Calculated properties

crystal, system, method, remark, position of the +1/0 charge transition level relative to the valence-band maximum of 4H-SiC [eV], thermodynamic charge-transition level ε(+1/0) below the conduction-band minimum of 4H-SiC [eV], "E(+1/0) − E_V, with E_V of amorphous SiO2 [eV]", depth of the (+1/0) defect level below the conduction band edge of amorphous SiO2 [eV]
C on Si's site near the interface of SiO2 on the polar faces of 4H-SiC, "2.3 Å into the amorphous SiO2 from interface 2, the C face, (000-1), of 4H-SiC against SiO2, at a site bonded to 4 O", DFT-HSE06, one site in one model; one charge is only metastable; includes a wider rearrangement of the stack; this method missed its lab check, -0.11, 3.25, 2.15, 5.32